Computed values

r2SCAN predicts that intermetallic Mg$_2$GdAu (space group I4/mmm, tetragonal) has a density of states within about 0.4 eV of the Fermi energy of 0.326 states/eV per atom, a VRH shear modulus G of 28.04 GPa, an isotropic Young's modulus in the Voigt–Reuss–Hill (VRH) scheme of 73.56 GPa, a largest normal-mode wavenumber at the simulation cell's Brillouin-zone center of 265.6 cm⁻¹, a largest local magnetic moment (spin contribution) of 7.369 μ_B and a Poisson's ratio (Hill) of 0.312.